{"compound": "monoclinic ZrO2", "system": "(N_O–V_O) defect complex, charge 0, spin 1/2, on the O site with 4 Zr at a mean 2.21 Å and the O site with 3 Zr at a mean 2.09 Å, about C1 symmetry, nucleus: Zr with 6 O at 2.04 to 2.27 Å, with the most spin", "method": "HSE06", "remark": "hardly checked against measurements for such a metal; much of the isotropic part may be the PAW potential's error; the isotropic part is numerically unsure by about 3 MHz; the orbital term is left out, and may be large; the isotropic part lacks core polarization", "⁹¹Zr hyperfine interaction tensor eigenvalue closest to zero [MHz]": -63.9, "⁹¹Zr principal hyperfine coupling constant of intermediate magnitude [MHz]": -73.0, "⁹¹Zr hyperfine interaction tensor eigenvalue of greatest magnitude [MHz]": -112}